DFT results

* SnSb2S2Te2, two-dimensional crystal, +1% in-plane biaxial strain: DFT-PBE (remark: doubtful: the k-points may have missed a band edge, or a crossing of bands) ionization energy 5.2 eV
* SnAsSe, two-dimensional crystal: HSE06@PBE ionization energy 6.2 eV
* WSeTe, two-dimensional crystal, +0.5% in-plane biaxial strain: r²SCAN+rVV10 (remark: doubtful) ionization energy 5.5 eV
* BN, two-dimensional crystal: r²SCAN+D3(BJ)-ATM ionization energy 6.0 eV